1. Hf₄TiSn₃O₁₆ [No. 3]: MPB, on r2SCAN with the gap of HSE06 shortest wavelength with anomalous dispersion in a waveguide 573 nm